Simulation summary

Formula & Space group & System & Theory & Result \\
\hline
ordered Ge$_{0.75}$Si$_{0.25}$ & C2/m & - & PBEsol & hole mass (harmonic mean over directions) 0.086 m_e \\
Y$_2$Mo$_2$O$_7$ & Fd$\bar{3}$m & +2% isotropic strain within the (001) plane & HSE06 & largest spin moment on one atom 1.802 μB \\